At the r²SCAN level, the CsCl-type RuAl Σ3 (111)[1-10] symmetric tilt boundary with Mn replacing Al (solute coverage 1.62 atoms/nm²) (remark: the solute's site lies off the boundary plane) shows a minimum Mn-Ru distance of 2.54 Å, a minimum Mn-Al distance of 3.05 Å, a net Bader charge of the Mn solute atom of 0.72 e, a segregation-induced normal expansion of the grain boundary, relative to the undecorated boundary of -0.01 Å and a magnetic moment of the Mn solute of 3.25 Bohr magnetons.